Calculated properties

compound; symmetry; case; theory; result
Ti2Fe2Ir2AlGa; P-4m2; -; HSE; calculated E_g 1.53 eV
Fe6Pt5Ni; Immm, no. 71; -1% equibiaxial strain in (100); GGA-PBEsol; "first-shell Pt bond distance (max.) 2.701 angstrom; lattice strain Δd/d_0 of the (100) planes 1.166 %"